Simulation summary

Task: estimate the HSE result for monoclinic NaNiCo3O8 (space group C2/m, #12).
Answer: theoretical bandgap energy 2.62 eV

Q: What does r²SCAN give for cubic Fr2KEuF6 (space group Fm-3m, #225)?
A: The theoretical bandgap energy is 0.97 eV.

Q: What does r²SCAN give for orthorhombic Rh6Ga5Sn (space group Cmmm, #65)?
A: The average interband dielectric loss factor ε″ over the 800–2500 nm band is 16.

Task: estimate the r²SCAN+U result for orthorhombic FeF2 (space group Pbca, #61).
Answer: mean Fe spin magnetic moment including the spin polarization it induces 4 μB

Task: estimate the r²SCAN+rVV10 result for C2H8Br2N2Zn (space group Ima2).
Answer: me* (DOS) 1.5 mₑ, effective density of states for electrons at T = 300 K 4.7e+19 cm^-3, CB1–CB2 separation 0.59 eV, mh 5.6 mₑ, valence band DOS mass 8.0 mₑ and Nv at 300 K 5.7e+20 cm^-3

Q: What does r²SCAN give for LaIrGeSi (space group Cmcm)?
A: The atomic volume is 20.1 A^3/atom.

Task: estimate the r²SCAN shifted to the HSE06 gap result for orthorhombic Al3O3N (space group Pnma, #62).
Answer: direct-transition absorption onset at α = 1 × 10⁴ cm⁻¹ 6.26 eV, theoretical absorption threshold measured from the band-gap energy 0.36 eV, direct-transition absorption onset at α = 10 × 10⁴ cm⁻¹ 7.43 eV, 589 nm absorption coefficient due to k-conserving transitions 0.00 per μm and η_max of an ideal 0.5 μm thick solar cell (direct transitions only) 0.0 %

Q: What does HSE give for triclinic RbHg2FeF8 (space group P-1, #2)?
A: The theoretical direct gap Eg^dir is 4.21 eV and the theoretical Eg (with SOC) is 3.85 eV.